First-principles data

[DFT (PBEsol)] rocksalt titanium carbide [Fm-3m]: lattice constant a = 4.293 Å, density = 5.028 g/cm³, mean distance to the nearest neighbour = 2.146 Å, shortest distance from C to its first shell of neighbours = 2.146 Å, longest distance from C to its first shell of neighbours = 2.146 Å [lab value: a = 4.324 Å (powder, X-ray diffraction), density = 4.92 g/cm³ (298 K)]